Computed values

According to ωB97M-V/C-PCM//B3LYP-D4, the aqueous oxidation of the Ga-As bond of GaCl2(H2O)-AsH2 (a cluster model of GaAs) by Br2 (3 further explicit waters, etchant at 1 mol/L, multistep oxidation) (remark: this method missed its lab check; the metal has fewer neighbors than in many solids, so may react far more easily than its film; the metal may hold too few waters; ωB97M-V's barriers on metals are below measured ones) has a ΔG‡(25 °C, largest rise from reactants or any earlier minimum) of 98.0 kJ mol⁻¹ and a log10(k_Eyring/s⁻¹) per bond at 25 °C with 1 mol/L etchant of -4.4.

At the DLPNO-CCSD(T)/CBS//B3LYP-D4 plus ωB97M-V/SMD solvation level, the aqueous cleavage of the Si-O bond of Si(OH)3-OH by H2F3⁻ (3 further explicit waters, etchant at 1 mol/L, associative path) (remark: this method missed its lab check) shows a ΔG‡(25 °C, largest rise from reactants or any earlier minimum) of 48.3 kJ mol⁻¹ and a log10(k_Eyring/s⁻¹) per bond at 25 °C with 1 mol/L etchant of 4.3.

At the ωB97M-V/C-PCM//B3LYP-D4 level, the cleavage of the Si–N bond in the silicon nitride model cluster Si(NH₂)₃-NHSiH₃ by aqueous OH⁻ in the presence of N(CH₃)₄⁺ (3 additional explicit water molecules, 1 M preassociated etchant, associative pathway) (remark: this method missed its lab check; ωB97M-V's Si-N barriers are far below those from measured etch rates) shows a ΔG‡(25 °C, largest rise from reactants or any earlier minimum) of 81.2 kJ mol⁻¹ and a common logarithm of the transition-state theory (TST) rate per bond per second with 1 molar pre-associated etchant at 25 °C of -1.4.

According to ωB97M-V/C-PCM//B3LYP-D4, the aqueous cleavage of the Si-O bond of Si(OH)3-OAs(OH)2 (a cluster model of arsenic-doped oxide) by HF with H3O⁺ (3 additional explicit water molecules, 1 M preassociated etchant, associative pathway) (remark: this method missed its lab check) has a ΔG‡(25 °C, largest rise from reactants or any earlier minimum) of 52.2 kJ mol⁻¹ and a common logarithm of the transition-state theory (TST) rate per bond per second with 1 molar pre-associated etchant at 25 °C of 3.6.

At the ωB97M-V/SMD//B3LYP-D4 level, Si–O bond cleavage in SiH₂(OSiH₃)–OSiH₃ (HSQ cluster model) by H₃PO₄ in aqueous solution (3 added explicit waters, c(etchant) = 1 mol/L, associative path instead of the lowest path located) (remark: this method missed its lab check) shows a ΔG‡(25 °C, largest rise from reactants or any earlier minimum) of 75.6 kJ mol⁻¹.

At the ωB97M-V/SMD//B3LYP-D4 level, the breaking of the Si-O bond in a cluster model of SiO₂, Si(OH)₃-OSi(OH)F₂, on reaction with HF₂⁻ in the aqueous phase (explicit solvation by 3 further H2O, 1 mol dm⁻³ etchant, by an associative mechanism) (remark: this method missed its lab check) shows a ΔG‡(25 °C, largest rise from reactants or any earlier minimum) of 29.5 kJ mol⁻¹, a log10(k_Eyring/s⁻¹) per bond at 25 °C with 1 mol/L etchant of 7.6 and a log10 k_Eyring (second order, per bond, k in L mol⁻¹ s⁻¹, dilute limit, 25 °C) of 7.6.

According to ωB97M-V/SMD//B3LYP-D4, Ga–O bond cleavage in Ga(OH)₂(H₂O)-OGa(OH)₂(H₂O) (a cluster model of Ga₂O₃) by Cl⁻ in aqueous solution (3 additional explicit water molecules, 1 M etchant, pathway in which the metal first binds the incoming group) (remark: this method missed its lab check; the metal has fewer neighbors than in many solids, so may react far more easily than its film; the metal may hold too few waters; ωB97M-V's barriers on metals are below measured ones; forms with a further bridge, which can be much lower, were left out) has a ΔG‡(25 °C, largest rise from reactants or any earlier minimum) of 25.4 kJ mol⁻¹ and a log10(k_Eyring/s⁻¹) per bond at 25 °C with 1 mol/L etchant of 8.3.

At the LC-ωPBE-D3(BJ)/SMD//B3LYP-D4 level, the aqueous oxidation of the In-P bond of InCl2(H2O)-PH2 (a cluster model of InP) by Br2 (3 further explicit waters, etchant at 1 mol/L, multistep oxidation) (remark: this method missed its lab check; rough, as its top isn't a saddle; the metal has fewer neighbors than in many solids, so may react far more easily than its film; the metal may hold too few waters; ωB97M-V's barriers on metals are below measured ones) shows a ΔG‡(25 °C, largest rise from reactants or any earlier minimum) of 18.2 kJ mol⁻¹ and a log10(k_Eyring/s⁻¹) per bond at 25 °C with 1 mol/L etchant of 9.6.